Calculated properties

Crystal	Space group	System	Method	Calculated E_gap [eV]
Pd2AuIn4	C2/m	-	BLYP	0.0
CoGe2Al6	P-62m	-	HISS	0.0
ordered In0.5Al0.25Ga0.25S	C2	-	evGW0@PBEsol	1.0
WRu2Ga	P4/mmm	-	WC	0.0
MoCo	P4/mmm	+2% equibiaxial strain in (001)	DFT (LDA)	0.0
ordered BaGe0.5Si0.5N2	I-4	-	DFT-HSE06	3.5
Ba2AgAs	Fm-3m	-	HSE03	0.4
ordered Ba0.25Sr0.5Ca0.25Se	Cmmm	-	GW (G0W0 from HSE06)	3.5
Zn2Ga2O5	R3m	lattice fixed to that of Cd2Ga2O5	DFT-HSE06	2.3
MgCd5S4Se2	Cm	-	GW (G0W0 from r2SCAN)	2.3
Ca4SnN4	P-1	-	r2SCAN50	4.7
RbPbTlBr6	P312	+0.75% equibiaxial strain in (11-20)	DFT-PBEsol	1.4